Simulation summary

Cd4Hg3S6Se in R3m, at 2 GPa
functional: DFT (r2SCAN)
lattice constant a: 4.153 Å
c: 71.17 Å
density: 6.198 g cm⁻³
mean nearest-neighbour (NN) spacing: 2.533 Å
shortest Cd nearest-neighbour distance: 2.521 Å
d$_{max}$ from Cd to its first coordination shell: 2.530 Å

Pb$_4$Se$_2$STe in Cm, uniaxially strained by -1% along [001]
functional: hybrid DFT (HSE06)
lattice constant a: 14.60 Å
lattice constant b: 4.395 Å
c: 7.524 Å
density: 7.996 g cm⁻³
mean nearest-neighbour (NN) spacing: 3.043 Å
shortest S nearest-neighbour distance: 2.965 Å

Ca$_2$HfZrP$_4$ in P2/m
functional: DFT (r2SCAN)
lattice constant a: 6.661 Å
lattice constant b: 3.844 Å
c: 6.960 Å
density: 4.657 g cm⁻³
mean nearest-neighbour (NN) spacing: 2.712 Å
conventional unit-cell parameter β: 108.6 deg

CrTiSi$_3$C$_5$ in P3m1
functional: DFT (r2SCAN)
lattice constant a: 3.139 Å
c: 13.01 Å
density: 3.653 g cm⁻³
mean nearest-neighbour (NN) spacing: 1.909 Å
shortest Ti nearest-neighbour distance: 1.984 Å
d$_{max}$ from Ti to its first coordination shell: 2.093 Å

Mg$_4$CdZnO$_6$ in C2/m
functional: hybrid DFT (HSE06)
lattice constant a: 15.88 Å
lattice constant b: 3.038 Å
c: 5.281 Å
density: 5.125 g cm⁻³
mean nearest-neighbour (NN) spacing: 2.111 Å
conventional unit-cell parameter β: 109.3 deg

HfCoNiSi3 in R3m, +0.5% biaxial strain in the (0001) plane
functional: DFT (r2SCAN)
lattice constant a: 3.883 Å
c: 20.00 Å
density: 7.255 g cm⁻³
mean nearest-neighbour (NN) spacing: 2.348 Å
shortest Co nearest-neighbour distance: 2.333 Å
d$_{max}$ from Co to its first coordination shell: 2.546 Å

Ga$_2$PSb in R3m
functional: DFT (r2SCAN)
lattice constant a: 4.101 Å
c: 40.22 Å
density: 4.968 g cm⁻³
mean nearest-neighbour (NN) spacing: 2.453 Å

HfZrN2O in I4mm
functional: DFT (r2SCAN)
lattice constant a: 4.001 Å
c: 10.95 Å
density: 5.940 g cm⁻³
mean nearest-neighbour (NN) spacing: 2.026 Å
shortest O nearest-neighbour distance: 1.943 Å
d$_{max}$ from O to its first coordination shell: 1.962 Å

ZnTl2SnP4 in I-42m
functional: DFT (r2SCAN)
lattice constant a: 5.830 Å
c: 11.75 Å
density: 5.959 g cm⁻³
mean nearest-neighbour (NN) spacing: 2.466 Å

Nb$_2$CN in Pmma
functional: DFT (r2SCAN)
lattice constant a: 5.453 Å
lattice constant b: 3.046 Å
c: 5.253 Å
density: 8.063 g cm⁻³
mean nearest-neighbour (NN) spacing: 2.217 Å

AlGaN$_2$ in R3m, (0001)-plane biaxial strain: -1.6%
functional: DFT (r2SCAN)
lattice constant a: 3.085 Å
c: 30.93 Å
density: 4.874 g cm⁻³
mean nearest-neighbour (NN) spacing: 1.895 Å
shortest N nearest-neighbour distance: 1.879 Å
d$_{max}$ from N to its first coordination shell: 1.953 Å

AlBN$_2$ in R3m, (0001)-plane biaxial strain: +1%
functional: DFT (PBEsol)
lattice constant a: 2.875 Å
c: 13.97 Å
density: 3.277 g cm⁻³
mean nearest-neighbour (NN) spacing: 1.648 Å
shortest B nearest-neighbour distance: 1.518 Å
d$_{max}$ from B to its first coordination shell: 1.518 Å

Cd3HgS4 in P-43m
functional: hybrid DFT (HSE06)
lattice constant a: 5.895 Å
density: 5.399 g cm⁻³
mean nearest-neighbour (NN) spacing: 2.550 Å
mean Cd–neighbor distance (4 nearest neighbors): 2.548 Å

SiSe2 in I-42d, +2.4% biaxial strain in the (001) plane
functional: DFT (r2SCAN)
lattice constant a: 6.028 Å
c: 8.921 Å
density: 3.812 g cm⁻³
mean nearest-neighbour (NN) spacing: 2.291 Å
shortest Se nearest-neighbour distance: 2.291 Å
d$_{max}$ from Se to its first coordination shell: 2.291 Å
observed: unstrained SiSe2 (Ibam): density 3.65 g/cm³

Al6P2AsSb3 in P3m1, -1.5% biaxial strain in the (11-20) plane
functional: DFT (r2SCAN)
lattice constant a: 4.094 Å
c: 20.17 Å
density: 3.721 g cm⁻³
mean nearest-neighbour (NN) spacing: 2.466 Å
shortest As nearest-neighbour distance: 2.447 Å
d$_{max}$ from As to its first coordination shell: 2.496 Å

ZrPtS$_3$Te in P3m1, (0001)-plane biaxial strain: +1%
functional: r²SCAN+D3(BJ)
lattice constant a: 3.756 Å
c: 11.35 Å
density: 6.109 g cm⁻³
mean nearest-neighbour (NN) spacing: 2.550 Å
shortest Pt nearest-neighbour distance: 2.478 Å
d$_{max}$ from Pt to its first coordination shell: 2.604 Å